With r2SCAN with HSE06's shift, we obtain for amorphous Ge11Si13Sb25Te51 (at.%) (remark: a learned potential made the glass; this method failed a lab check: Tauc gap, between like materials) a computed Tauc gap of 0.715 eV.
Calculations on amorphous Hf53La25Zr12Si10 oxide with r2SCAN with HSE06's shift (remark: a learned potential made the glass) yield a computed Tauc gap of 5.53 eV and a refractive index at 633 nm of 2.041.
Calculations on amorphous Al50Si50 oxynitride with 45% N with r2SCAN with HSE06's shift (remark: a learned potential made the glass) yield a computed Tauc gap of 5.07 eV and a refractive index at 633 nm of 1.819.
Calculations on amorphous (Al2O3)0.299(HfO2)0.507(La2O3)0.194 with r2SCAN with HSE06's shift (remark: a learned potential made the glass) yield a computed Tauc gap of 5.74 eV and a refractive index at 633 nm of 1.938.